First-principles data

[r²SCAN+U shifted to the HSE06 gap] orthorhombic Fe1 O4 Se1 (space group Cmcm, orthorhombic): refractive index at 589 nm (along a) = 1.92, refractive index at 589 nm (along b) = 1.89, refractive index at 589 nm (along c) = 1.92